At the r²SCAN level, tetragonal TiV4C4 in I4/m shows a mean atomic volume of 10.1 A^3/atom.
According to GGA-PBEsol, tetragonal Sc2S in P4/nmm (-0.75% biaxial strain parallel to (100)) has a mean atomic volume of 19.8 A^3/atom.